First-principles data

r2SCAN meta-GGA run on Li₂MgSb₂Sr (P3m1, #156) finished: density = 4.03 g/cm³, energy above competing phases = 4 meV/atom, cohesive energy = 2.88 eV/atom